First-principles data

A Ga atom (bonded to 5 O at 1.85 to 2.35 Å) in a-In-Ga-O (cation ratio In:Ga = 1:1) (quenched structure 2, no defects) was studied in r2SCAN with semicore states (remark: such values missed their lab check; a learned potential made the glass), where its quadrupole coupling C_Q of ⁷¹Ga equals -25.8 MHz. Within GGA-PBEsol, the ledge along [1-10] on the (110)-oriented surface of cubic molybdenum (Mo) (space group Im-3m, #229) (non-reconstructed, one atomic layer in height) (remark: the same calculation in r2SCAN+rVV10 missed its lab check) is found to have a ratio of step energies (this one's per length to that of the step along [1-11]) of 1.10 and a step formation energy per length (extrapolated to an isolated step from terraces 4.7 to 14.1 Å wide) of 187.2 meV/Å. a stack of WSe2, MoSe2 and WSe2 (bottom to top) in AbA BcB CbC stacking (sites lettered from the bottom, anions in capitals, strained to a common lattice) was studied in rev-vdW-DF2 with spin-orbit coupling (remark: not checked against measurements), where its valence band maximum relative to the vacuum above (at K) equals -5.093 eV, its share of the valence band maximum on layer 1 from the bottom equals 0.00 %, its share of the valence band maximum on layer 2 from the bottom equals 2 %, its share of the valence band maximum on layer 3 from the bottom equals 98 %, its conduction band minimum relative to the vacuum above (at 0.56 of the way from Γ to K) equals -4.142 eV and its share of the conduction band minimum on layer 1 from the bottom equals 30 %. Within r2SCAN-D4/SMD//B3LYP-D4, SiH2(SiH3)-SiH3 + H2O (F⁻-assisted aqueous Si–Si cleavage, Si cluster model) (3 additional explicit water molecules, 1 M etchant, direct pathway without adduct formation) (remark: this method missed its lab check) is found to have a Gibbs energy of the reactant complex relative to the separated reactants (25 °C) of 29.3 kJ/mol, a Gibbs energy of the intermediate relative to the separated reactants (with the bond broken and a new group on the center, 25 °C) of 93.1 kJ/mol, a Gibbs energy of the second transition state relative to the separated reactants (H transfer, 25 °C) of 88.9 kJ/mol and a Gibbs energy of the product complex relative to the separated reactants (25 °C) of -33.9 kJ/mol. Within transition-state theory on ωB97M-V//r2SCAN+rVV10, the reaction O-H* + B2H6 → O-BH2* + BH3* + H2 (with further changes of bonds) on amorphous SiO2 with 4.1 OH per nm² (1.45 nm² cell, gas at 10 Pa) (remark: not checked against measurements; one patch of a glass that a learned potential made; other bonds change too; the slab has a lower form) is found to have a log10 of the rate constant of desorption of the gaseous product in s⁻¹ (250 °C) of 12.9. Within r2SCAN+rVV10, MeSH adsorbed on β-Si3N4(0001) with 6.0 NH2 and 6.0 NH per nm² (0.67 intact molecules per nm²) is found to have a deformation energy of the surface of 0.01 eV, a deformation energy of the adsorbate of 0.00 eV, an interaction energy of the deformed adsorbate and surface of -0.37 eV, a nonlocal dispersion term of the adsorption energy of -0.18 eV, a zero-point energy change on adsorption of 0.02 eV and a highest harmonic wavenumber of the adsorbate of 3154 cm-1. Within r2SCAN with semicore states, an O atom (bonded to 2 Ga and 1 Zn at 1.86 to 1.94 Å) in amorphous InGaZnO4 quenched at 270 K/ps (quenched structure 2, no defects) (remark: such values missed their lab check; a learned potential made the glass) is found to have a quadrupole coupling C_Q of ¹⁷O of 5.36 MHz. RuCl2(CO)(a) → RuCl(CO)(a) + Cl(a) on the Ru(0001) facet was studied in harmonic transition-state theory on rev-vdW-DF2 (remark: this method missed its lab check on barriers; the saddle is mainly another motion than the bond's breaking), where its log10 of the forward rate constant in s⁻¹ (200 °C) equals 11.9, its log10 of the forward rate constant in s⁻¹ (300 °C) equals 12.1, its log10 of the forward rate constant in s⁻¹ (400 °C) equals 12.2 and its log10 of the backward rate constant in s⁻¹ (300 °C, per site at unit coverages) equals 5.6. Within r2SCAN meta-GGA, Hf substituting for Al at the (112) antiphase boundary in cubic ruthenium aluminide (RuAl) (space group Pm-3m, #221) (shift vector 1/2[11-1], laterally offset from the ideal fault structure) is found to have a Bader charge of Hf (on the site nearest the fault plane) of 1.41 e, a distance from Hf to its nearest atom (on the site nearest the fault plane) of 2.584 Å, a Bader charge of Hf (far from the fault) of 1.62 e, a distance from Hf to its nearest atom (far from the fault) of 2.649 Å and a relaxation volume (far from the fault) of 7.8 Å³. Substitutional N neighboring substitutional Zn in c-silicon (charge 0, spin 1/2, about Cs symmetry, nucleus: Si with 3 Si at 2.32 to 2.36 Å and 1 Zn at 2.48 Å, with the most spin, mean of 2 alike) was studied in DD-PBE0 on HSE06 geometries (remark: the isotropic part lacks core polarization), where its isotropic ²⁹Si hyperfine coupling a equals -62.4 MHz and its axial ²⁹Si hyperfine coupling b (A∥ = a + 2b) equals -19.2 MHz. The perfect dislocation with an angle of 60° between Burgers vector and line direction in cubic gallium arsenide (GaAs) (space group F-43m, #216) (Burgers vector 1/2⟨110⟩, line along ⟨110⟩, glide plane (111), core structure: glide set, with a 5/7 ring and a single period, dipole array with cores 20 Å apart) was studied in r2SCAN meta-GGA (remark: not checked against measurements), where its core energy (core radius b, mean of the As and Ga cores) equals 0.302 eV/Å, its line energy (core and elastic parts, mean of the As and Ga cores) equals 0.955 eV/Å, its prelogarithmic elastic factor equals 0.461 eV/Å and its excess volume per unit length (mean of the As and Ga cores) equals 1.5 Å³/Å. Within r2SCAN+rVV10, the reaction CF3COOH → O2CCF3* + H* on a-Al2O3 with a surface OH coverage of 7.2 per nm² (slab cell with a surface area of 1.11 nm²) (remark: not checked against measurements; one patch of a glass that a learned potential made; other bonds change too; the product is barely a minimum; the slab has a lower form) is found to have a reaction energy (from the separated reactants to the adsorbed products) of -1.34 eV. Within rev-vdW-DF2, adsorbed AlBr2Cl on Al-terminated Al3Ti(110) (remark: this method missed its lab check) is found to have an adsorption energy (negative if bound) of -2.16 eV and a formation energy (against Al(s), HBr(g), HCl(g) and H2(g)) of -5.15 eV. Within ωB97X-D3(BJ), gaseous TaCl4(NEtMe)⁻ (doublet, anion of: tetrachloro(ethylmethylamido)tantalum) is found to have a zero-point energy of 3.148 eV. Within HSE06 (partly with r2SCAN force constants) + T-matrix and Boltzmann transport, a Te dopant on a C site in 4H-silicon carbide (4H structure, k site of the C sublattice, charge state 0, n_def = 1e20 cm⁻³) (remark: the same calculation in r2SCAN missed its lab check; from a small supercell, whose images affect the defect strongly) is found to have a mean phonon-defect scattering rate from the mass change alone (2 THz) of 1.6 ns⁻¹, a mean phonon-defect scattering rate from the mass change alone (3 THz) of 14 ns⁻¹, a mean phonon-defect scattering rate from the mass change alone (4 THz) of 110 ns⁻¹, a mean phonon-defect scattering rate from the mass change alone (6 THz) of 280 ns⁻¹, a mean phonon-defect scattering rate from the mass change alone (8 THz) of 76 ns⁻¹ and a mean phonon-defect scattering rate from the mass change alone (12 THz) of 77 ns⁻¹. Within PBE0-D3(BJ), the gas-phase reaction GaMe2(OSiH3) → GaMe(OSiH3) + Me (remark: not checked against measurements) is found to have a bond dissociation enthalpy at 298 K of 304.4 kJ/mol and a reaction entropy at 298 K and 1 bar of 149 J/(mol K). Within DFT-LDA, wurtzite GaN with Y on 16.7% of the cation sites ((0001) film at -1% biaxial strain, one quasi-random Ga40Y8N48 cell, single domain) (remark: not checked against measurements) is found to have a piezoelectric constant e33 of 1.18 C/m², a piezoelectric constant e31 of -0.67 C/m², a piezoelectric constant e15 of -0.44 C/m² and a piezoelectric constant e31,f of a clamped film of -1.15 C/m². The reaction [I]* + HfCp(NMe2)3 → NMe2* + [I]Hf(C5H5)(NMe2)2 (HfCp(NMe2)3 = (cyclopentadienyl)tris(dimethylamido)hafnium) at a full inhibitor layer of iodoethane (bound by EtI → C2H5* + I*; 2.7 per nm²) on clean (111) surface of copper (slab cell with a surface area of 1.48 nm²) was studied in optB88-vdW//r2SCAN+rVV10 (remark: not checked against measurements), where its reaction energy (from the separated reactants to the separated products) equals 0.96 eV. S on O's site in monoclinic HfO2 (space group P21/c) (charge +3, spin 1/2, on the O site with 3 Hf at a mean 2.08 Å, about C1 symmetry, nucleus: O with 4 Hf at 2.10 to 2.26 Å, 2.89 Å from the atom with the most spin) was studied in PBEsol on HSE06 geometries (remark: this charge is never the stable one), where its isotropic ¹⁷O hyperfine coupling a equals -4.55 MHz, its axial ¹⁷O hyperfine coupling b (A∥ = a + 2b) equals -2.67 MHz, its quadrupole coupling eQVzz/h of ¹⁷O equals -0.86 MHz and its net spin on the atom (in its Voronoi cell) equals 0.018 electrons. SiGe:In (F-43m, [In] = 1.5×10²¹ cm⁻³, 6.25% of the Ge sublattice) (ordered alloy, neutral dopants in a periodic supercell, undoped r2SCAN lattice parameters, without SOC) was studied in HSE06 on r2SCAN geometries (remark: not checked against measurements), where its Fermi level below the valence band edge (undoped host with as many holes in rigid bands) equals 0.446 eV and its density of states at the Fermi level (undoped host with as many holes in rigid bands) equals 5.4e+21 per eV per cm³. Within r2SCAN with semicore states, an O atom (bonded to 1 In, 1 Ga and 2 Zn at 1.85 to 2.20 Å) in amorphous 2:1:2 indium-gallium-zinc oxide (quenched structure 4, no defects) (remark: such values missed their lab check; a learned potential made the glass) is found to have a quadrupole coupling C_Q of ¹⁷O of -2.29 MHz. interstitial O at the coincidence interface of Si-terminated NiSi2(111) with Ti-terminated TiN(111) (1 solute per 0.88 nm², 7:12 surface unit cell match, twist angle 10.9°, TiN strain -2.8% and -2.8%) was studied in GGA-PBEsol (remark: the same calculation in r2SCAN missed its lab check; an idealized interface, with no sites tried inside the TiN; the conductor would break within itself first), where its Rice-Wang change in the work of separation per solute atom (negative if embrittling) (solute on the NiSi2 fracture surface) equals 0.53 eV. aqueous Ga-Sb scission with HBr as the etching species (GaCl2(H2O)-SbH2 cluster for GaSb) (3 extra explicit H2O, [preassociated etchant] = 1 M, via initial coordination of the entering group to the metal) was studied in r2SCAN-D4/SMD//B3LYP-D4 (remark: this method missed its lab check; includes the metal's uptake of water; the metal may hold too few waters), where its Gibbs energy of the first transition state relative to the separated reactants (Ga-Br forms and Ga-O breaks, 25 °C) equals 35.4 kJ/mol, its Gibbs energy of the first intermediate relative to the separated reactants (with the bond whole and a new group other than water on the metal, 25 °C) equals -6.7 kJ/mol, its Gibbs energy of the second transition state relative to the separated reactants (H transfer, 25 °C) equals 61.3 kJ/mol, its Gibbs energy of the second intermediate relative to the separated reactants (with the bond whole and a new group other than water on the metal, 25 °C) equals 45.7 kJ/mol, its Gibbs energy of the third transition state relative to the separated reactants (Ga-Sb breaks, 25 °C) equals 55.9 kJ/mol and its Gibbs energy of the product complex relative to the separated reactants (25 °C) equals -4.5 kJ/mol. Within B2GP-PLYP-D3(BJ)//ωB97X-D3(BJ), the gas-phase dissociative electron attachment e⁻ + Zr(OiPr)2 → Zr(OiPr) + OiPr⁻ (remark: not checked against measurements; a ground state's spin is unsure; spin-contaminated) is found to have a thermochemical threshold energy at 0 K of 3.29 eV. An O atom (bonded to 1 In, 1 Ga and 1 Zn; 3.45 Å from the defect) at an O vacancy (charge 0; the missing O was bonded to 2 In, 1 Ga and 1 Zn; nearest metals In at 1.8 Å, In at 1.9 Å, Ga at 2.2 Å, Zn at 2.5 Å and Ga at 3.6 Å) in amorphous In-Ga-Zn oxide (In:Ga:Zn = 1:3:2) was studied in LAK on r2SCAN geometries (remark: such values missed their lab check; a learned potential made the glass), where its quadrupole coupling C_Q of ¹⁷O equals 4.50 MHz. the fcc Ir(111) / 15 atomic planes of N-terminated rock-salt TiN(111) / fcc Ir(111) junction (listed from the bottom up, matched at 16:13:16 surface cells, strained by up to 0.5%, each crystal's close-packed rows turned from the last one's by 14° then 14°, the two leads twinned) was studied in r2SCAN meta-GGA (remark: an idealized interface; a lower structure may exist), where its net Bader charge per area of the lower Ir equals 3.3 e/nm², its net Bader charge per area of the TiN equals -6.4 e/nm² and its net Bader charge per area of the upper Ir equals 3.1 e/nm². Within HSE06 hybrid DFT, a B dopant on a Ge site neighboring a Si monovacancy in zinc-blende SiGe (space group F-43m, #216) (ordered alloy, lowest-energy configuration for each charge state) (remark: not checked against measurements) is found to have a transition level above the valence band top at a hydrostatic volume change of -1.5% (+1/0) of 0.128 eV, a transition level above the valence band top at a hydrostatic volume change of +1.5% (+1/0) of 0.198 eV, a transition level above the valence band top at +2% biaxial strain in the (001) plane in the most favourable orientation (+1/0) of 0.002 eV, a transition level above the valence band top at -1% strain under uniaxial stress along [110] in the most favourable orientation (+1/0) of 0.022 eV and a transition level above the valence band top at +1% strain under uniaxial stress along [110] in the most favourable orientation (+1/0) of 0.131 eV. gaseous IrFCl2⁺ (doublet, cation of: dichlorofluoroiridium) was studied in ωB97M-V//ωB97X-D3(BJ) (remark: a ground state's spin is unsure), where its electronic energy of the quartet relative to the doublet equals 0.03 eV. Mo substituting for Si at the metastable form of the coincidence interface of tetragonal MoSi2(110) with O-terminated α-quartz SiO2(0001) (antisite on the Si sublattice at 1.8 Å from the interfacial plane, 1.59 nm² per antisite, 9:7 supercell matching, rotation 19°, in-plane strain in SiO2 of 4.4% and 4%) was studied in r2SCAN meta-GGA (remark: not checked against measurements; an idealized interface, with no sites tried inside the SiO2; the partner has distorted; the clean interface may be only metastable; the host has moments that may be an artifact), where its segregation energy from a substitutional site in bulk MoSi2 (negative if bound) equals -2.57 eV. polar orthorhombic (Pca21) ZrO2 with uncompensated vacancies on 1.56% of the O sites ((001) film at 0% biaxial strain, Zr32O63 cell, single domain, axis 1 the long one and 3 along the polarization as counted from fluorite) was studied in DFT-LDA (remark: not checked against measurements), where its elastic constant C11 equals 399 GPa, its elastic constant C22 equals 384 GPa, its elastic constant C33 equals 350 GPa, its elastic constant C23 equals 128 GPa, its elastic constant C13 equals 127 GPa and its elastic constant C12 equals 167 GPa. Within ωB97M-V//ωB97X-D3(BJ), the Mn(CO)2⁺ + CO + 2e⁻ channel in electron ionization of gas-phase Mn(CO)3 (remark: not checked against measurements; unsure, as CCSD(T) disagrees) is found to have a thermochemical threshold energy at 0 K of 7.05 eV. the gas-phase reaction TaCl4(NH2) → TaCl3(NH2) + Cl was studied in ωB97M(2)//PBE0-D3(BJ), where its bond dissociation enthalpy at 298 K equals 384.4 kJ/mol.